When the ordered Ge0.75Si0.25(010) surface (space group Pmc2_1, no. 26) (slab thickness 6.9 Å, H-passivated) is calculated with HSE12, the electron affinity is 3.02 eV.

When a neutral S vacancy (site 3 of 5) in Sn2Pt2S7Te (space group Cm) (24-atom cell, from the pure elements) is calculated with HSE06 (remark: doubtful: it includes the strain energy of another functional's geometry), the formation energy is 1.65 eV.